First-principles data

Formula  Case  Functional  Remark  net areal density of Mo atoms added per cycle at 200 °C [atoms/nm²]
MoCl5 + HI + H2 thermal ALD of Mo on an Mo(110) substrate, reactants dosed in the order listed  doses: 10 Pa for 2 s then 100 Pa for 10 s then 100 Pa for 10 s, with 5 s purges  a mean-field microkinetic model on r2SCAN+rVV10//rev-vdW-DF2 (worse than guessing on published processes)  this model missed its lab check; no growth of Mo; that may be false, as this functional puts deposition too far uphill  0.00